Calculated properties

r2SCAN+rVV10 predicts that one Al atom on free-standing monolayer 1H-MoS2 with two neighbouring S vacancies in the upper face (at the transition state for passing through) has a sheet distortion energy (E_dist) of 4.86 eV.

r2SCAN+rVV10 predicts that Ag single atom on defective free-standing 1H-WSe2 monolayer with one missing W atom (at the top of the penetration barrier) has a sheet distortion energy (E_dist) of 0.41 eV.

r2SCAN+rVV10 gives one Zn atom on a free-standing 1H-MoS2 monolayer with an S tetravacancy, two adjacent sites vacant in both the top and bottom faces (at the top of the penetration barrier) a sheet distortion energy (E_dist) of 2.79 eV.

r2SCAN+rVV10 predicts that one K atom on free-standing pristine monolayer 1T-TiS2 (at the transition state for passing through) has a sheet distortion energy (E_dist) of 4.55 eV.

rev-vdW-DF2 gives Ni/1H-TaS2 monolayer with one upper-face S monovacancy (one Ni atom, no substrate) (at the top of the penetration barrier) a sheet distortion energy (E_dist) of 1.77 eV.

r2SCAN+rVV10 gives one Ar atom on free-standing pristine monolayer InSe (permeation TS) an E_def(sheet) of 1.85 eV and a total magnetization of 0.00 Bohr magnetons.

r2SCAN+rVV10 gives one Pb atom on free-standing pristine monolayer 1H-MoS2 (at the transition state for passing through) a sheet distortion energy (E_dist) of 8.50 eV.

r2SCAN+rVV10 predicts that single Ca atom on freestanding 1H-MoS2 monolayer with an S divacancy formed by removing the top and bottom S atoms of one column (at the top of the penetration barrier) has a sheet distortion energy (E_dist) of 4.82 eV.

r2SCAN+rVV10 predicts that one Ru atom on free-standing monolayer 1H-WS2 with two neighbouring S vacancies in the upper face (at the transition state for passing through) has a sheet distortion energy (E_dist) of 4.91 eV.

rev-vdW-DF2 predicts that Sb/1H-NbS2 monolayer with one upper-face S monovacancy (one Sb atom, no substrate) (at the top of the penetration barrier) has a sheet distortion energy (E_dist) of 5.02 eV.

r2SCAN+rVV10 predicts that Cu single atom on pristine 1H-phase MoS2 monolayer, free-standing (at the top of the penetration barrier) has a sheet distortion energy (E_dist) of 3.84 eV.

r2SCAN+rVV10 predicts that single Pt atom on free-standing graphene with a six-atom vacancy (one ring removed) whose 6 edge atoms are each terminated by one H (at the top of the penetration barrier) has a sheet distortion energy (E_dist) of 2.22 eV.

r2SCAN+rVV10 gives single Co adatom on a free-standing h-BN monolayer containing a divacancy (at the top of the penetration barrier) a sheet distortion energy (E_dist) of 0.79 eV.

r2SCAN+rVV10 predicts that Sc single atom on pristine 1H-phase WS2 monolayer, free-standing (at the top of the penetration barrier) has a sheet distortion energy (E_dist) of 8.75 eV.

r2SCAN+rVV10 gives one Zr atom on free-standing monolayer 1H-MoS2 with two neighbouring S vacancies in the upper face (at the transition state for passing through) a sheet distortion energy (E_dist) of 5.35 eV.

r2SCAN+rVV10 predicts that Mg adatom on free-standing 1H-WSe2 monolayer with a WSe_3 vacancy cut from the upper face, one W removed with three of its Se neighbours (at the top of the penetration barrier) has a sheet distortion energy (E_dist) of 1.18 eV.

r2SCAN+rVV10 predicts that Hf/1H-MoSe2 monolayer with one upper-face Se monovacancy (one Hf atom, no substrate) (at the top of the penetration barrier) (remark: the highest hop lies on one face, not in the crossing) has a sheet distortion energy (E_dist) of 2.02 eV.

r2SCAN+rVV10 predicts that lone Pd adatom on a suspended h-BN sheet, one layer thick, with a tetravacancy of one N and its three neighbours, its 6 edge atoms replaced by O (at the top of the penetration barrier) has a sheet distortion energy (E_dist) of 0.01 eV.

r2SCAN+rVV10 gives one Co adatom on freestanding perfect 1H-WSe2 monolayer with the in-plane lattice expanded by 2% biaxially (at the top of the penetration barrier) a sheet distortion energy (E_dist) of 2.97 eV.

r2SCAN+rVV10 gives single Ta atom on unsupported 1H-phase MoSe2 monolayer with a pore left by removing one Mo and its full shell of six Se (at the top of the penetration barrier) a sheet distortion energy (E_dist) of 1.57 eV.

r2SCAN+rVV10 gives 1T-SnS2 monolayer, free-standing, with adjacent upper-face and lower-face S vacancies at minimum separation and one Pt atom (at the top of the penetration barrier) a sheet distortion energy (E_dist) of 2.87 eV.

r2SCAN+rVV10 gives K single atom on pristine 1H-phase MoS2 monolayer, free-standing (at the top of the penetration barrier) a sheet distortion energy (E_dist) of 8.27 eV.

r2SCAN+rVV10 predicts that one Cs atom on free-standing monolayer 1H-MoS2 with two neighbouring empty S columns (at the transition state for passing through) has a sheet distortion energy (E_dist) of 2.95 eV.

rev-vdW-DF2 gives Re/1H-TaS2 monolayer with one upper-face S monovacancy (one Re atom, no substrate) (at the top of the penetration barrier) a sheet distortion energy (E_dist) of 3.73 eV.